Calculated properties

Co1 Ga2 Ge1 O6 (C2/c, No. 15) by r2SCAN+U -> electron effective mass at 23° from [10−1] 0.28 m0, electron effective mass at 9° from [101] 0.30 m0, m_e*[010] 0.31 m0